| Formula | Space group | Functional | Remark | Result |
|---|---|---|---|---|
| LiAgZnBr4 | I-4 | DFT-PBEsol | doubtful | hole mass (harmonic mean over directions) 0.942 m_e |
| Li2RhO2F | P-3m1 | optB88-vdW | doubtful | hole mass (harmonic mean over directions) 5.518 m_e |
| strontium metavanadate | C2/m | DFT-r2SCAN | doubtful | hole mass (harmonic mean over directions) 6.259 m_e |
| Cs3TlIn2O6 | C2/m | DFT-PBEsol | - | hole mass (harmonic mean over directions) 1.579 m_e; shear modulus (Hill average) 38.25 GPa; Young's modulus (Hill average) 100.2 GPa; highest zone-centre vibration of the computed cell 437.5 cm⁻¹; energy of mixing from CsTlO2 and CsInO2 in the R-3m structure 0.921 meV/atom; Poisson's ratio (Hill average) 0.310 |
| Sr2OBrI | C2/m | DFT-PBEsol | doubtful | hole mass (harmonic mean over directions) 3.238 m_e |
| CsAlTe2 | C2/c | DFT (LDA) | - | hole mass (harmonic mean over directions) 0.697 m_e |
| SrMg2Sb2O8 | R-3 | r²SCAN+D3(BJ) | - | hole mass (harmonic mean over directions) 2.659 m_e |
| YLi5F8 | I-4m2 | r²SCAN+SOC | doubtful | hole mass (harmonic mean over directions) 3.890 m_e |